Formula; System; Theory; Remark; Result
Sn located at the Σ7 (321)[-111] symmetrical tilt grain boundary in body-centred cubic Mo; one solute atom per 0.93 nm²; RPBE; the same calculation in r2SCAN missed its lab check; energy change on moving the solute from a substitutional site in bulk Mo to the most stable segregation site -0.91 eV
ruthenium at the coincidence-lattice interface of molybdenum (110) with the titanium-terminated (111) face of TiN; substituting on the most compressed Mo site, one solute atom per 0.98 nm², matched at 14:13 surface cells, rotated by 0.8°, TiN strained by 0.2% and -2.7%; r²SCAN; "not checked against measurements; an idealized interface, with no sites tried inside the TiN"; impurity segregation energy with respect to the substitutional position in bulk Mo (negative = attractive) -0.09 eV